DFT results

Calculations on Nb2Ni3Pt (space group C2) with PET-OMat-S (machine-learned potential) yield a formation energy of -0.35 eV per atom.

Calculations on Cr3MoRu2 (space group R-3m) with PBEsol yield a formation energy of 0.14 eV per atom.

Calculations on GaRh2V (space group Fm-3m) with LDA yield a formation energy of -0.48 eV per atom.

With PBEsol, we obtain for Cd7S2Te5 (space group R3m) a formation energy of -0.42 eV per atom.